MgIrSb2 (space group #160) by optB88-vdW → N(E) within ~0.2 eV of EF 0.595 states/eV per atom, average Fermi velocity 5.090 10⁵ m/s
rutile IrO2, -3% biaxial strain in the (001) plane by DFT-PBE → N(E) within ~0.2 eV of EF 0.474 states/eV per atom, strain-induced change in total energy 29.95 meV/atom, average in-plane stress (σxx + σyy)/2 (tensile > 0) -15.06 GPa